Calculated properties

Calculations on barium gold phosphide (Ba2AuP) (space group Fm-3m, No. 225) with HSE03 yield a calculated band gap of 0.9 eV.
Calculations on Re1 Se1 Te1(001) surface (space group F-43m, No. 216) (film 15.3 angstroms in thickness) with r2SCAN+rVV10 (remark: doubtful: it includes the strain energy of another functional's geometry) yield a surface energy σ of 0.8 J m⁻².
With GGA-PBEsol, we obtain for a Lu substitutional on Sc in scandium titanium boride (Sc2TiB6) (space group P-31m, No. 162) (site fraction 1/12) a substitution energy of 0.7 eV.
Calculations on Ge substituting for Al (site 2 of 4) in In3GaAl4P8 (space group P3m1) (1 in 12) with mBEEF (remark: doubtful) yield a total magnetic moment per cell of 0.250 μ_B and a maximum atom-resolved spin moment of 0.037 μ_B.